Relaxed structures from a DFT study of the gas-phase oxygen transfer Ir(Me-amd)(CO) + N2O → IrO(Me-amd)(CO) + N2; Me-amd: N,N'-dimethylacetamidinate

They can include metastable forms and fragments. Learned potentials proposed many of the starting structures.

A free molecule (5 C, 9 H, 1 Ir, 2 N and 2 O atoms, triplet), relaxed in ωB97X-D3(BJ):
19
pbc="F F F"
Ir -1.171 -0.882 -1.324
C 0.179 2.124 -0.947
H 1.254 2.256 -1.168
H -0.382 2.417 -1.844
H -0.093 2.827 -0.14
N -0.146 0.758 -0.611
C 0.322 0.123 0.471
C 1.223 0.749 1.491
H 2.143 1.11 1.007
H 0.727 1.619 1.947
H 1.492 0.038 2.282
N -0.134 -1.113 0.479
C 0.142 -2.13 1.465
H -0.421 -3.034 1.198
H -0.176 -1.823 2.477
H 1.212 -2.398 1.499
C -1.94 -0.265 -2.922
O -2.385 0.155 -3.886
O -1.846 -2.532 -1.473

A free molecule (5 C, 9 H, 1 Ir, 2 N and 2 O atoms, singlet), relaxed in ωB97X-D3(BJ):
19
pbc="F F F"
Ir 0.117 0.284 1.95
C 2.21 0.544 -0.585
H 2.604 -0.34 -1.117
H 2.128 1.377 -1.306
H 2.954 0.833 0.17
N 0.956 0.27 0.078
C -0.167 -0.125 -0.54
C -0.338 -0.353 -2.011
H -1.113 0.323 -2.405
H -0.678 -1.384 -2.192
H 0.595 -0.184 -2.563
N -1.119 -0.281 0.356
C -2.474 -0.689 0.081
H -2.517 -1.69 -0.384
H -3.028 -0.732 1.028
H -2.993 0.024 -0.585
C 1.524 0.83 3.056
O 2.417 1.167 3.687
O -1.079 0.125 3.283

The reactants' complex (5 C, 9 H, 1 Ir, 4 N and 2 O atoms, singlet), relaxed in ωB97X-D3(BJ):
21
pbc="F F F"
Ir -0.232 -0.454 -1.442
C -0.387 2.594 -0.458
H -1.472 2.741 -0.601
H -0.068 3.201 0.405
H 0.123 2.986 -1.352
N -0.068 1.203 -0.288
C 0.236 0.553 0.826
C 0.377 1.14 2.199
H -0.415 0.745 2.854
H 1.344 0.846 2.635
H 0.311 2.234 2.191
N 0.385 -0.739 0.545
C 0.58 -1.763 1.54
H -0.341 -1.981 2.114
H 1.373 -1.497 2.262
H 0.89 -2.695 1.046
C -0.782 0.275 -3.034
O -1.131 0.788 -4.007
N -0.25 -2.305 -2.142
N -0.241 -3.369 -2.471
O -0.232 -4.503 -2.823

The reactants' complex (5 C, 9 H, 1 Ir, 4 N and 2 O atoms, singlet), relaxed in ωB97X-D3(BJ):
21
pbc="F F F"
Ir -0.987 1.126 -0.245
C -0.868 -2.204 -0.847
H -0.296 -2.514 -1.743
H -0.764 -3.001 -0.088
H -1.928 -2.164 -1.135
N -0.465 -0.914 -0.348
C 0.764 -0.649 0.087
C 1.862 -1.666 0.191
H 1.514 -2.535 0.767
H 2.76 -1.259 0.672
H 2.134 -2.022 -0.815
N 0.845 0.637 0.388
C 1.98 1.409 0.808
H 1.705 2.044 1.665
H 2.33 2.072 -0.002
H 2.82 0.766 1.116
C -0.959 2.928 0.014
O -0.869 4.068 0.197
N -4.65 1.514 0.563
N -3.867 1.299 -0.192
O -3.062 1.066 -1.053
